Simulation summary

Compound & Space group & System & Method & Remark & Result \\
\hline
platinum & Fm3̄m & Pt-site Zr at the energy barrier top for 1/6[112̄] shear on (111) & r2SCAN meta-GGA & - & Bader charge of Zr at the site nearest the fault plane 1.95 e; d_NN(Zr), site closest to fault plane 2.771 Å; net atomic charge of Zr from Bader analysis, far from the fault 1.94 e; Zr nearest-neighbour distance far from the fault plane 2.781 Å; V_rel (far from the fault) 4.2 Å3 \\
Zr atom dissolved interstitially in amorphous Ta₄₀W₃₅Si₂₅ & - & initial guess: largest voids, structure relaxed, mean across sites & r2SCAN meta-GGA & a learned potential made the glass & q_Bader(Zr) at the lowest-barrier saddle point 1.11 e; Bader volume of Zr at the transition state of the easiest hop 14.6 Å3; Zr magmom at the transition state of the easiest hop 0 μ_B; d_min(Zr–X), X = any atom, at the lowest-energy-barrier saddle point 2.58 Å \\